{"compound": "Ba-Ca-Y compound BaCa2Y", "space_group": "P4/mmm", "method": "rMS-RPBEl", "density of states within about 0.2 eV of the Fermi level [states/eV per atom]": 1.361, "mean Fermi velocity [10⁵ m/s]": 1.753}
{"compound": "palladium boride PdB", "space_group": "Cmcm", "method": "r2SCAN", "density of states within about 0.2 eV of the Fermi level [states/eV per atom]": 0.350, "mean Fermi velocity [10⁵ m/s]": 5.783}
{"compound": "CMoNNb", "space_group": "R3m", "system": "at 5 GPa", "method": "TPSS", "density of states within about 0.2 eV of the Fermi level [states/eV per atom]": 0.426, "mean Fermi velocity [10⁵ m/s]": 4.856}
{"compound": "V-Pd compound V2Pd", "space_group": "P4/nmm", "system": "at 4 GPa", "method": "r2SCAN-L", "density of states within about 0.2 eV of the Fermi level [states/eV per atom]": 0.891}
{"compound": "W2MoGeC4", "space_group": "P3m1", "method": "mBEEF", "density of states within about 0.2 eV of the Fermi level [states/eV per atom]": 0.499}
{"compound": "Zn-Sn-Bi compound ZnSnBi2", "space_group": "I-42d", "system": "+1.5% strain along [001], no Poisson relaxation", "method": "LDA", "density of states within about 0.2 eV of the Fermi level [states/eV per atom]": 0.122, "energy relative to the unstrained cell [meV/atom]": 1.436, "uniaxial stress, positive in tension [GPa]": 0.914}
{"compound": "Sc-Zr-In compound Sc2ZrIn", "space_group": "Pmm2", "method": "r2SCAN", "density of states within about 0.2 eV of the Fermi level [states/eV per atom]": 0.741, "mean Fermi velocity [10⁵ m/s]": 2.654, "Drude plasma energy (mean over directions) [eV]": 2.793, "resistivity times mean free path, ρλ (mean over directions) [10⁻¹⁶ Ω m²]": 21.53}
{"compound": "LaZnAuAg", "space_group": "R3m", "method": "LDA", "density of states within about 0.2 eV of the Fermi level [states/eV per atom]": 0.667, "mean Fermi velocity [10⁵ m/s]": 4.668}
{"compound": "Ti-Nb-Ru compound TiNb2Ru3", "space_group": "P4/mmm", "method": "r2SCAN", "density of states within about 0.2 eV of the Fermi level [states/eV per atom]": 0.948}
{"compound": "CGe3SnTi3", "space_group": "P3m1", "method": "HSE06", "density of states within about 0.2 eV of the Fermi level [states/eV per atom]": 0.470}
{"compound": "Mo-Au compound MoAu", "space_group": "P2_1/m", "method": "BEEF-vdW", "remark": "doubtful", "density of states within about 0.2 eV of the Fermi level [states/eV per atom]": 0.588}
{"compound": "scandium bismuth telluride Sc4BiTe4", "space_group": "C2/m", "method": "HSE06", "density of states within about 0.2 eV of the Fermi level [states/eV per atom]": 0.285}
{"compound": "Ru-Rh-Al compound RuRhAl2", "space_group": "Fm-3m", "system": "fixed RuNiAl2 cell", "method": "r2SCAN", "density of states within about 0.2 eV of the Fermi level [states/eV per atom]": 0.241, "mean Fermi velocity [10⁵ m/s]": 9.410, "Drude plasma energy (mean over directions) [eV]": 6.762, "resistivity times mean free path, ρλ (mean over directions) [10⁻¹⁶ Ω m²]": 10.50}
{"compound": "Fe4GeSi3Y2", "space_group": "Amm2", "system": "under biaxial strain of +2.4% in the (001) plane", "method": "WC", "density of states within about 0.2 eV of the Fermi level [states/eV per atom]": 0.715}
{"compound": "C11b Ge2Mo", "system": "[001], [100] shear strain component = +1.5%", "method": "MS-B86bl", "density of states within about 0.2 eV of the Fermi level [states/eV per atom]": 0.183, "mean Fermi velocity [10⁵ m/s]": 4.080, "energy relative to the unstrained cell [meV/atom]": 2.132, "shear stress [GPa]": 2.779}
{"compound": "Mn-Al-Pb compound MnAlPb", "space_group": "I4mm", "method": "r2SCAN", "remark": "doubtful: it relaxed to a cell whose proportions differ from the given one's by over 8%", "density of states within about 0.2 eV of the Fermi level [states/eV per atom]": 0.359, "mean Fermi velocity [10⁵ m/s]": 8.758, "spin polarisation near the Fermi level [%]": 5.66, "largest spin moment on one atom [μB]": 3.873}
{"compound": "Rb-Cd compound RbCd5", "space_group": "P6/mmm", "system": "fixed RbAu5 cell", "method": "r2SCAN", "density of states within about 0.2 eV of the Fermi level [states/eV per atom]": 0.425, "Drude plasma energy (mean over directions) [eV]": 5.791, "Drude plasma energy (in the basal plane) [eV]": 4.817, "Drude plasma energy (along c) [eV]": 7.362, "resistivity times mean free path, ρλ (mean over directions) [10⁻¹⁶ Ω m²]": 13.36, "resistivity times mean free path, ρλ (in the basal plane) [10⁻¹⁶ Ω m²]": 16.66}
{"compound": "Au-Zn compound Au2Zn3", "space_group": "R-3m", "system": "fixed Pd2Zn3 cell", "method": "r2SCAN+D3(BJ)", "density of states within about 0.2 eV of the Fermi level [states/eV per atom]": 0.201}
{"compound": "Zr-Au-Cu-Al compound ZrAuCuAl", "space_group": "F-43m", "method": "LDA", "density of states within about 0.2 eV of the Fermi level [states/eV per atom]": 0.343, "mean Fermi velocity [10⁵ m/s]": 6.499}
{"compound": "NbGe", "space_group": "P63/mmc", "system": "on the lattice of HfGe", "method": "HSE06", "density of states within about 0.2 eV of the Fermi level [states/eV per atom]": 0.898, "mean Fermi velocity [10⁵ m/s]": 4.115}
{"compound": "NbIn", "space_group": "P21/m", "method": "BLYP", "density of states within about 0.2 eV of the Fermi level [states/eV per atom]": 0.434, "mean Fermi velocity [10⁵ m/s]": 3.839}
{"compound": "Cs-Cd-Bi compound CsCd4Bi3", "space_group": "P4/mmm", "method": "PBEsol", "density of states within about 0.2 eV of the Fermi level [states/eV per atom]": 0.207}
{"compound": "Ba-In compound BaIn2", "space_group": "Imma", "system": "under biaxial strain of +0.75% in the (001) plane", "method": "LDA", "density of states within about 0.2 eV of the Fermi level [states/eV per atom]": 0.231}
{"compound": "Zn-Ga-Al compound Zn2GaAl", "space_group": "C2/m", "method": "PBEsol", "density of states within about 0.2 eV of the Fermi level [states/eV per atom]": 0.312, "mean Fermi velocity [10⁵ m/s]": 13.30}